## TaVC2 in P4/mmm, (110) surface, 6.5 Å film
PET-OMAD-S (machine-learned potential) results
surface energy: 1.48 J/m2

## PbCdSSe in #160, (11$\bar{2}$0) surface, thickness t = 6.1 Å
DFT-PBEsol results
mean distance to the nearest neighbour: 2.600 Å
distance between the film's outermost nuclei: 4.863 Å
shortest distance between two atoms: 2.486 Å

## Ta$_{2}$Nb$_{4}$C$_{3}$ in #12, neutral niobium vacancy (site 2 of 2), vs. pure elements, 27 atoms/cell
DFT-PBEsol results
formation energy: 5.39 eV

## BaPbZr$_{2}$O$_{6}$ in #123
DFT (r2SCAN) results
remark: doubtful
hole mass (harmonic mean over directions): 1.628 m_e

## ordered CuGa$_{0.5}$Al$_{0.5}$O$_{2}$ in #12, neutral interstitial hydrogen atom, biaxially strained by +2.4% in the (10$\bar{1}$0) plane, supercell of 32 atoms, pure-element chemical potentials
r²SCAN+rVV10 results
remark: doubtful: it includes the strain energy of another functional's geometry
formation energy: 0.73 eV

## ordered Sr$_{1.5}$Ca$_{0.5}$AsH in #69
MACE-MPA-0 (machine-learned potential) results
formation energy: -0.86 eV/atom

## Cd$_{3}$Hg$_{3}$Se$_{2}$Te$_{4}$ in #156, neutral mercury vacancy (site 3 of 3), vs. pure elements, 36 atoms/cell
DFT-PBEsol results
remark: doubtful: it includes the strain energy of another functional's geometry
formation energy: 2.16 eV

## SrCdZnAs$_{2}$ in #156
DFT-PBEsol results
lattice constant a: 4.320 Å
lattice constant c: 7.270 Å
density: 5.869 g/cm³
mean distance to the nearest neighbour: 2.722 Å
shortest distance between two atoms: 2.616 Å